rev-vdW-DF2 predicts that the dissociation of adsorbed H2O into adsorbed OH and H on CO-precovered Ru(0001) (9.8 CO per nm²) (cell cross-section 1.02 nm^2) has an O–H distance in the transition state, breaking bond of 1.50 angstrom, a magnitude of the imaginary frequency at the transition state in the rigid-slab approximation of 1103 cm⁻¹, a Bader charge on the adsorbate in the transition state (net) of -0.30 e and an E_ZPE(TS) − E_ZPE(IS) of -0.23 eV.